Calculated properties

Calculations on interstitial P in HfSe2 in P-3m1 with the study of a defect (r²SCAN+rVV10, against HSE06's band edges) yield a defect's formation energy in mid-gap, under the growth that favours it of 2.70 eV and an interstitial's formation energy in mid-gap, from its element of 2.70 eV.

Calculations on a substitutional Ru impurity at the Si site (Ru_Si) in 4H-SiC in P6₃mc with the study of a defect (r²SCAN, against HSE06's band edges) yield a defect's formation energy in mid-gap, under the growth that favours it of 4.20 eV and a defect's formation energy in mid-gap on its cheapest site, under the growth that favours it of 4.20 eV.

With the study of a defect (r²SCAN, against HSE06's band edges, with one trapped carrier's self-interaction removed), we obtain for a substitutional Mg impurity at the Al site (Mg_Al) in ordered In₀.₂₅Al₀.₇₅P in P4̄3m a defect's formation energy in mid-gap, under the growth that favours it of 0.48 eV.

With the study of a defect (r²SCAN, against HSE06's band edges), we obtain for Ti on Bi's site in Bi7Ta3O18 in C2/m a defect's formation energy in mid-gap, under the growth that favours it of 0.70 eV.

Calculations on the Ag vacancy (V_Ag) in LaAgOS in P4/nmm with the study of a defect (r²SCAN, against HSE06's band edges) yield a defect's formation energy in mid-gap, under the growth that favours it of -0.68 eV.

With the study of a defect (r²SCAN+rVV10, against HSE06's band edges), we obtain for a substitutional Co impurity at the Ga site (Co_Ga) in Ag₂Ga₂Te₃S in C2 a defect's formation energy in mid-gap, under the growth that favours it of 0.50 eV and a defect's formation energy in mid-gap on its cheapest site, under the growth that favours it of 0.50 eV.

Calculations on a substitutional B impurity at the O site (B_O) in cuprite (Cu₂O) with the study of a defect (r²SCAN, against HSE06's band edges) yield a defect's formation energy in mid-gap, under the growth that favours it of 5.67 eV.

Calculations on a substitutional Cr impurity at the Ge site (Cr_Ge) in Ag₂HgGeTe₂S₂ in C2 with the study of a defect (r²SCAN+rVV10, against HSE06's band edges) yield a defect's formation energy in mid-gap, under the growth that favours it of 1.60 eV.

With the study of a defect (r²SCAN+rVV10, against HSE06's band edges), we obtain for Bi on Te's site in Mg4Te3S in Pmm2 a defect's formation energy in mid-gap, under the growth that favours it of 1.20 eV and a defect's formation energy in mid-gap on its cheapest site, under the growth that favours it of 1.20 eV.

Calculations on Co on Fe's site in FeAsTe in P21/c with the study of a defect (r²SCAN, against HSE06's band edges) yield a defect's formation energy in mid-gap, under the growth that favours it of 0.18 eV.

Calculations on a substitutional Te impurity at the I site (Te_I) in Rb₃Bi₂I₆Br₃ in P2₁/c with the study of a defect (r²SCAN+rVV10, against HSE06's band edges) yield a defect's formation energy in mid-gap, under the growth that favours it of 1.40 eV.

Calculations on a substitutional Sc impurity at the Si site (Sc_Si) in alpha-Si₃N₄ with the study of a defect (r²SCAN, against HSE06's band edges, with one trapped carrier's self-interaction removed) yield a defect's formation energy in mid-gap, under the growth that favours it of 1.71 eV.

With the study of a defect (r²SCAN, against HSE06's band edges), we obtain for Cu at an interstitial site (Cuᵢ) in Y₂HfO₅ in Cmcm a defect's formation energy in mid-gap, under the growth that favours it of 0.90 eV and a mid-gap cost of interstitial Cu from its element of 0.90 eV.

With the study of a defect (r²SCAN, against HSE06's band edges), we obtain for Li at an interstitial site (Liᵢ) in Ag₂MgGeO₄ in I4̄ a defect's formation energy in mid-gap, under the growth that favours it of 0.92 eV and an interstitial's formation energy in mid-gap, from its element of -2.53 eV.

Calculations on a substitutional Si impurity at the As site (Si_As) in MgSnAsP in I2₁2₁2₁ with the study of a defect (r²SCAN+rVV10, against HSE06's band edges) yield a defect's formation energy in mid-gap, under the growth that favours it of 2.29 eV.

Calculations on a substitutional C impurity at the Se site (C_Se) in In₂TeSe₄ in I4/m with the study of a defect (r²SCAN+rVV10, against HSE06's band edges) yield a defect's formation energy in mid-gap, under the growth that favours it of 4.70 eV.

With the study of a defect (r²SCAN+rVV10, against HSE06's band edges), we obtain for a substitutional As impurity at the F site (As_F) in C₆O₂F₄ in P2₁/c a defect's formation energy in mid-gap, under the growth that favours it of 2.79 eV.

Calculations on a substitutional Na impurity at the Y site (Na_Y) in orthorhombic YF₃ with the study of a defect (r²SCAN, against HSE06's band edges, with one trapped carrier's self-interaction removed) yield a defect's formation energy in mid-gap, under the growth that favours it of -2.89 eV.

Calculations on Cu at an interstitial site (Cuᵢ) in Ga₂Se₅ in C2/m with the study of a defect (r²SCAN+rVV10, against HSE06's band edges) yield a defect's formation energy in mid-gap, under the growth that favours it of 0.76 eV and an interstitial's formation energy in mid-gap, from its element of 0.25 eV.

With the study of a defect (r²SCAN, against HSE06's band edges, with one trapped carrier's self-interaction removed), we obtain for Cu at an interstitial site (Cuᵢ) in ordered Zr₀.₇₅Ti₀.₂₅O₂ in I4̄2m a defect's formation energy in mid-gap, under the growth that favours it of 2.48 eV and a mid-gap cost of interstitial Cu from its element of 2.48 eV.

With the study of a defect (r²SCAN, against HSE06's band edges), we obtain for Ni at an interstitial site (Niᵢ) in ferroelectric orthorhombic HfO₂ a defect's formation energy in mid-gap, under the growth that favours it of 3.20 eV and a mid-gap cost of interstitial Ni from its element of 3.20 eV.

Calculations on Co at an interstitial site (Coᵢ) in ordered In₀.₅Al₀.₅N in Pna2₁ with the study of a defect (r²SCAN, against HSE06's band edges) yield a defect's formation energy in mid-gap, under the growth that favours it of 2.96 eV and an interstitial's formation energy in mid-gap, from its element of 2.91 eV.

Calculations on a substitutional Cr impurity at the Ga site (Cr_Ga) in HgGa₄P₄Se in R3m with the study of a defect (r²SCAN, against HSE06's band edges) yield a defect's formation energy in mid-gap, under the growth that favours it of 1.48 eV.

With the study of a defect (r²SCAN+rVV10, against HSE06's band edges), we obtain for Co at an interstitial site (Coᵢ) in wurtzite InSb a defect's formation energy in mid-gap, under the growth that favours it of 1.79 eV and an interstitial's formation energy in mid-gap, from its element of 1.79 eV.